compound, case, theory, remark, result
"thermal ALD of molybdenum films on Mo(110) from Mo(CH2CHCH2)4, with O3 as the second reactant", "doses: 10 Pa for 2 s then 100 Pa for 10 s, with 5 s purges", a mean-field microkinetic model on rev-vdW-DF2 (worse than guessing on published processes), "this model missed its lab check; the precursor already loosens a ligand as it lands; the model has no sink for the precursor's carbon, so any that stays limits growth; saturation is unsure, as dense layers rebuild the surface; self-limited growth", net areal density of Mo atoms added per cycle at 400 °C 1.2 atoms/nm²
"three-step thermal ALD of Mo3Si with MoF5, Si2Cl6 and H2 pulses, in that order, on Si-terminated Mo3Si(110)", "doses: 10 Pa for 2 s then 100 Pa for 10 s then 100 Pa for 10 s, with 5 s purges", a mean-field microkinetic model on optB88-vdW//rev-vdW-DF2 (worse than guessing on published processes), "this model missed its lab check; growth from the precursor alone may be false; saturation is unsure, as dense layers rebuild the surface; self-limited growth, off the film's composition; growth that counts as self-limited may still rise with the dose", net areal density of Mo atoms added per cycle at 300 °C 0.15 atoms/nm²; net areal density of Si atoms added per cycle at 300 °C 0.00 atoms/nm²; net areal density of Mo atoms added per cycle at 400 °C 1.4 atoms/nm²; net areal density of Si atoms added per cycle at 400 °C 0.00 atoms/nm²
"thermal ALD of MoSi2 on Si-terminated tetragonal MoSi2(112) from Mo(N(CH3)2)4, then Si2H6", "doses: 10 Pa for 2 s then 100 Pa for 10 s, with 5 s purges", a mean-field microkinetic model on r2SCAN+rVV10//rev-vdW-DF2 (worse than guessing on published processes), "this model missed its lab check; growth from the precursor alone may be false; the model has no sink for the precursor's carbon, so any that stays limits growth; saturation is unsure, as dense layers rebuild the surface; unlimited, CVD-like growth from an endless supply of gas, with solid Mo2C favoured", net areal density of Mo atoms added per cycle at 400 °C 1200 atoms/nm²; net areal density of Si atoms added per cycle at 400 °C 2300 atoms/nm²